DFT results

formula; symmetry; system; functional; result
As1 Br1 S1; P2_1/m; -; r²SCAN+D4; atomic volume 25.7 Å^3/atom
Ba3SrAu4Sn2; C2; -; rev-vdW-DF2; mean density of states in a window of roughly ±0.4 eV centred on E_F 0.421 states/eV per atom
Hf1 N3 Sc2; I4/mmm; -; DFT (PBEsol); ΔE_f -2.08 eV/atom
YScAl2N4; C2/m; -1.2% biaxial strain in the (010) plane; DFT-LDA; theoretical energy gap 0.59 eV
In2 Pt1; Fm-3m; ε_biax = +2.4% in the (111) plane, all other strains zero; BLYP; "mean density of states in a window of roughly ±0.2 eV centred on E_F 0.511 states/eV per atom; Fermi-surface average of v_F 8.252 10⁵ m/s; elastic strain energy 10.53 meV per atom; average in-plane normal stress (+ tensile, − compressive) 2.676 GPa"
Be5 Pt1; F-43m; (001)-plane biaxial strain: -3.6%; HSE12; theoretical energy gap 0.41 eV
As2 Cu1 In3 Se2; P-4m2; -; SCAN0; theoretical minimum vertical band gap 1.101 eV
anti-CdCl2-type diyttrium carbide; -; (0001)-plane biaxial strain: +1.6%; PET-OMAD-S (machine-learned potential); softest optical mode frequency at q = 0 (negative if unstable) 126.8 cm⁻¹